crystal, symmetry, case, functional, remark, "log10 P (permeability in atoms/m/s, T = 100 °C)", "log10 P (permeability in atoms/m/s, T = 400 °C)", "log10 P (permeability in atoms/m/s, T = 800 °C)"
Mo, Im-3m, "carbon diffusing interstitially, under 1 bar each of CH4 and H2, as if the solution stayed dilute and no compound formed", RPBE + harmonic transition-state theory on rescaled r2SCAN geometries and vibrations, the same calculation in r2SCAN missed its lab check on diffusivities, -20.8, 0.9, 11.2
intermetallic NiAl, Pm-3m, "fluorine diffusing interstitially, under 1 bar each of HF and H2, as if the solution stayed dilute and no compound formed", RPBE + harmonic transition-state theory on rescaled r2SCAN geometries and vibrations, not checked against measurements, -27.0, -7.0, 2.4
Fe, Im-3m, "N migration by the interstitial mechanism, ferromagnetic, under 1 bar of N2, as if the solution stayed dilute and no compound formed", PBEsol + harmonic transition-state theory on rescaled RPBE geometries and vibrations, the same calculation in RPBE missed its lab check on diffusivities, 9.4, 13.3, 15.1
nickel silicide NiSi, Pnma, "nitrogen diffusing interstitially, in the fastest direction, along [100], under 1 bar each of NH3 and H2, as if the solution stayed dilute and no compound formed", PBEsol + harmonic transition-state theory on rescaled r2SCAN geometries and vibrations, "not checked against measurements; one hop wasn't confirmed by a DFT saddle, so a barrier may be higher; reaching this path from the most stable site may cost more", -23.7, -2.9, 6.9
NbAl3, I4/mmm, "F migration by the interstitial mechanism, in the fastest direction, within the (001) plane, under 1 bar each of HF and H2, as if the solution stayed dilute and no compound formed", PBEsol + harmonic transition-state theory on rescaled r2SCAN geometries and vibrations, not checked against measurements; a lower path may have been missed; the barrier differs much at the rougher settings that chose the path, -17.1, -1.5, 5.8
nickel silicide Ni3Si, Pm-3m, "oxygen diffusing interstitially, under 1 bar of O2, as if the solution stayed dilute and no compound formed", r2SCAN + harmonic transition-state theory, not checked against measurements, -8.4, 3.3, 8.9
Hf, P6_3/mmc, "nitrogen diffusing interstitially, in the fastest direction, nearly isotropic, under 1 bar of N2, as if the solution stayed dilute and no compound formed", PBEsol + harmonic transition-state theory on rescaled r2SCAN geometries and vibrations, "the same calculation in r2SCAN missed its lab check on diffusivities; beyond the dilute limit, so only a formal value", 36.4, 28.3, 24.6
intermetallic RuAl, Pm-3m, "oxygen diffusing interstitially, under 1 bar each of H2O and H2, as if the solution stayed dilute and no compound formed", r2SCAN + harmonic transition-state theory, not checked against measurements, -20.8, -2.3, 6.4
Pt, Fm-3m, "nitrogen diffusing interstitially, under 1 bar each of NH3 and H2, as if the solution stayed dilute and no compound formed", r2SCAN+rVV10 + harmonic transition-state theory on rescaled r2SCAN geometries and vibrations, "the same calculation in r2SCAN missed its lab check on diffusivities; run without spin, though r2SCAN would give the crystal moments", -35.7, -9.1, 3.4
tantalum nitride TaN, P-62m, "chlorine diffusing interstitially, at rest Cl takes a site of N and pushes that atom out, in the fastest direction, nearly isotropic, under 1 bar of Cl2, as if the solution stayed dilute and no compound formed", PBEsol + harmonic transition-state theory on rescaled r2SCAN geometries and vibrations, "not checked against measurements; the small cell strains the interstitial, raising its energy; the small cell strains the saddle, raising its energy; one saddle of the network is mostly a move of host atoms, with an assumed prefactor; a lower path may have been missed", -121.1, -59.2, -30.5
titanium nitride Ti2N, P4_2/mnm, "fluorine diffusing interstitially, in the fastest direction, along [001], under 1 bar of F2, as if the solution stayed dilute and no compound formed", RPBE + harmonic transition-state theory on rescaled r2SCAN geometries and vibrations, "not checked against measurements; beyond the dilute limit, so only a formal value", 43.3, 31.8, 26.6
intermetallic TiAl3, I4/mmm, "chlorine diffusing interstitially, in the fastest direction, within the (001) plane, under 1 bar each of HCl and H2, as if the solution stayed dilute and no compound formed", RPBE + harmonic transition-state theory on rescaled r2SCAN geometries and vibrations, not checked against measurements, -50.1, -20.1, -6.2
TiSi2, Fddd, "Cl migration by the interstitial mechanism, at rest Cl takes a site of Si and pushes that atom out, with a the shortest axis and c the longest, in the fastest direction, along [001], under 1 bar of Cl2, as if the solution stayed dilute and no compound formed", PBEsol + harmonic transition-state theory on rescaled r2SCAN geometries and vibrations, not checked against measurements, -44.1, -16.8, -4.2
TiSi, Pnma, "N migration by the interstitial mechanism, in the fastest direction, along [010], under 1 bar each of NH3 and H2, as if the solution stayed dilute and no compound formed", RPBE + harmonic transition-state theory on rescaled r2SCAN geometries and vibrations, not checked against measurements, -8.2, 6.0, 12.8
intermetallic CuAl2, I4/mcm, "phosphorus diffusing interstitially, in the fastest direction, along [001], under 1 bar each of PH3 and H2, as if the solution stayed dilute and no compound formed", r2SCAN+rVV10 + harmonic transition-state theory on rescaled r2SCAN geometries and vibrations, not checked against measurements, 4.6, 12.9, 16.9
V, Im-3m, "oxygen diffusing interstitially, under 1 bar of O2, as if the solution stayed dilute and no compound formed", RPBE + harmonic transition-state theory on rescaled r2SCAN geometries and vibrations, "the same calculation in r2SCAN missed its lab check on diffusivities; run without spin, though r2SCAN would give the crystal moments; beyond the dilute limit, so only a formal value", 54.2, 37.9, 30.5
Ag, Fm-3m, "F migration by the interstitial mechanism, under 1 bar of F2, as if the solution stayed dilute and no compound formed", RPBE + harmonic transition-state theory on rescaled r2SCAN geometries and vibrations, "not checked against measurements; beyond the dilute limit, so only a formal value", 26.4, 22.8, 21.2
ruthenium silicide RuSi, Pm-3m, "fluorine diffusing interstitially, under 1 bar each of HF and H2, as if the solution stayed dilute and no compound formed", RPBE + harmonic transition-state theory on rescaled r2SCAN geometries and vibrations, not checked against measurements, -62.0, -26.4, -9.8
Ni, Fm-3m, "chlorine diffusing interstitially, ferromagnetic, under 1 bar each of HCl and H2, as if the solution stayed dilute and no compound formed", RPBE + harmonic transition-state theory, not checked against measurements, -64.8, -28.3, -11.2
Au, Fm-3m, "oxygen diffusing interstitially, under 1 bar each of H2O and H2, as if the solution stayed dilute and no compound formed", r2SCAN + harmonic transition-state theory, this method missed its lab check on diffusivities, -33.6, -9.4, 2.1
intermetallic Al3Sc, Pm-3m, "nitrogen diffusing interstitially, under 1 bar each of NH3 and H2, as if the solution stayed dilute and no compound formed", PBEsol + harmonic transition-state theory on rescaled r2SCAN geometries and vibrations, "not checked against measurements; beyond the dilute limit, so only a formal value", 6.2, 14.0, 17.8
zirconium nitride ZrN, Fm-3m, "chlorine diffusing interstitially, at rest Cl takes a site of N and pushes that atom out, under 1 bar of Cl2, as if the solution stayed dilute and no compound formed", PBEsol + harmonic transition-state theory on rescaled r2SCAN geometries and vibrations, "not checked against measurements; the small cell strains the interstitial, raising its energy; the small cell strains the saddle, raising its energy", -101.1, -48.3, -23.7
W, Im-3m, "H migration by the interstitial mechanism, no tunneling, under 1 bar of H2, as if the solution stayed dilute and no compound formed", r2SCAN + harmonic transition-state theory, this method missed its lab check on activation energies, 2.7, 10.1, 13.5
intermetallic ScAl, Pm-3m, "oxygen diffusing interstitially, under 1 bar of O2, as if the solution stayed dilute and no compound formed", r2SCAN + harmonic transition-state theory, "not checked against measurements; beyond the dilute limit, so only a formal value", 53.2, 37.5, 30.4